Calculated properties

compound & space group & case & functional & result & experimental value \\
\hline
In3NiPd2 & P-3m1 & - & HSE12s & bulk modulus 131 GPa & - \\
Ag2GeHgS2SeTe & P1 & cell parameters taken from Ag2HgSnS2TeSe & r2SCAN & mean distance to the nearest neighbour 2.461 Å; mean distance from the Ge site to its 4 nearest neighbours 2.398 Å & - \\
BaO6Ta2 & P4/mmm & - & DD-RSH-CAM & calculated band gap 4.37 eV & BaO6Ta2 (orthorhombic): band gap = 4.1 eV \\
CTa2 & P-31m & - & PBEsol & density of states within about 0.4 eV of the Fermi level 0.385 states/eV per atom; highest zone-centre vibration of the computed cell 697.6 cm⁻¹ & - \\